Calculated properties

1. Cu2AsBr5 (P1): r2SCAN+rVV10 shifted to the HSE06 gap 589 nm absorption coefficient due to k-conserving transitions 13 per μm
2. C12H11Cl2N3Zn (P-1): r2SCAN+rVV10 shifted to the HSE06 gap 589 nm absorption coefficient due to k-conserving transitions 0.57 per μm, ideal solar cell efficiency η (thickness L = 0.5 μm, direct absorption) 13.4 %
3. Rb2TiSb2Se6 (C2/m): r2SCAN+rVV10 shifted to the HSE06 gap 589 nm absorption coefficient due to k-conserving transitions 17 per μm
4. Ag4PdF7 (P1): r2SCAN shifted to the HSE06 gap 589 nm absorption coefficient due to k-conserving transitions 26 per μm
5. 1T-Sc2CCl2 (P-3m1): r2SCAN+rVV10 shifted to the HSE06 gap 589 nm absorption coefficient due to k-conserving transitions 18 per μm
6. Li4RhTiO6 (C2): r2SCAN shifted to the HSE06 gap 589 nm absorption coefficient due to k-conserving transitions 33 per μm
7. Na2TlOsBr8 (P2/m): r2SCAN+rVV10 shifted to the HSE06 gap 589 nm absorption coefficient due to k-conserving transitions 28 per μm
8. KAgPuS3 (Cmcm): r2SCAN+rVV10 shifted to the HSE06 gap 589 nm absorption coefficient due to k-conserving transitions 20 per μm
9. Ba4Fe2PtO10 (Cmce): r2SCAN+U shifted to the HSE06 gap 589 nm absorption coefficient due to k-conserving transitions 19 per μm
10. Bi2N2Se3 (P-1): r2SCAN+rVV10 shifted to the HSE06 gap 589 nm absorption coefficient due to k-conserving transitions 12 per μm
11. CsMnSeBr6 (P1): r2SCAN+U+rVV10 shifted to the HSE06 gap 589 nm absorption coefficient due to k-conserving transitions 11 per μm
12. Fr2CuCl5 (I4mm): r2SCAN+rVV10 shifted to the HSE06 gap 589 nm absorption coefficient due to k-conserving transitions 13 per μm